compound, space group, system, functional, remark, result
CoCu3Al5, "I-4m2, #119", -, PET-OMat-S (machine-learned potential), -, volume 15.4 Å³ per atom
GeP, -, "Se substituting for P in a sheet, 1 in 24", hybrid DFT (HSE06), -, calculated widest gap near the Fermi level 1.902 eV; calculated gap between filled and empty levels 0.000 eV
Sr2Au3Zn4Al, "C222, #21", "Hg incorporated on the Au sublattice (Hg_Au) (5-fold site), 1 of 9 replaced", DFT (r2SCAN), -, density of states within about 0.4 eV of the Fermi level 0.427 states/eV per atom
Mg2Al3GaTe8, C2, -, DFT (r2SCAN), -, hole mass (harmonic mean over directions) 0.748 m_e; energy of mixing from MgGa2Te4 and MgAl2Te4 in the I-4 structure 0.808 meV/atom
Zr2PdGe2, "P4/mbm, #127", "(100) facet, d_slab = 13.2 Å", DFT (PBEsol), -, work function 3.54 eV
ZrNi4Cu, "F-43m, #216", "neutral Cu-site vacancy (V_Cu), 24-atom supercell", HISS, -, density of states within about 0.4 eV of the Fermi level 0.437 states/eV per atom
CdHg4Zn3Te8, Cm, "Au substituting for Hg (site 1 of 4), 1 in 12", DFT (PBEsol), -, substitution energy 0.56 eV
Ag3TeS3, "P21/m, #11", -, hybrid DFT (HSE06), -, density of states within about 0.4 eV of the Fermi level 0.164 states/eV per atom
FeSi2, P4/mmm, "Al substituting for Si, 1 in 36", OFR2, doubtful: it includes the strain energy of another functional's geometry, substitution energy -0.33 eV
SrCuGe, P4/nmm, "Au substituting for Cu, 1 in 8", r2SCAN-L, -, density of states within about 0.4 eV of the Fermi level 0.516 states/eV per atom
BaAl2Si2, "I4/mmm, #139", "neutral Si-site vacancy (V_Si), 25-atom supercell", OFR2, -, density of states within about 0.4 eV of the Fermi level 0.327 states/eV per atom
La3ScPd12, P4/mmm, "neutral La interstitial, 32-atom cell", DFT (r2SCAN), -, largest shift of a host atom 2.237 Å